1. Na<sub>2</sub>CdSnTe<sub>4</sub> (I-4, tetragonal): MACE-MPA-0 (machine-learned potential) polycrystalline shear modulus in the Voigt-Reuss-Hill approximation 5.14 GPa, aggregate Young's modulus Y (VRH) 14.01 GPa, elastic modulus C<sub>11</sub> 29.65 GPa, elastic modulus C<sub>12</sub> 14.43 GPa, elastic modulus C<sub>13</sub> 16.13 GPa, elastic modulus C<sub>33</sub> 15.47 GPa
2. HgTlAlSeTe3 (P1): DFT (PBEsol) Debye temperature derived from elastic moduli 157.0 K
3. Sr2PdAl (R3m): rev-vdW-DF2 volume per atom 33 A^3/atom
4. BaCaZnBi2 (Cmc21), +0.5% biaxial strain in the (001) plane: r2SCAN meta-GGA longest Ca–neighbour distance in the first coordination sphere 3.287 Å, strain perpendicular to the (001) plane -0.317 %